{"compound": "NbRh4Be3", "space_group": "P4/mmm", "method": "r²SCAN", "bulk modulus B0 [GPa]": 228}
{"compound": "YPtSb", "space_group": "F-43m, No. 216", "method": "r²SCAN+rVV10", "bulk modulus B0 [GPa]": 112}
{"compound": "LiIn2AsTe2", "space_group": "I-4m2, No. 119", "method": "r²SCAN+rVV10", "bulk modulus B0 [GPa]": 36}
{"compound": "thortveitite-type Mn2V2O7", "method": "r²SCAN+U", "bulk modulus B0 [GPa]": 100}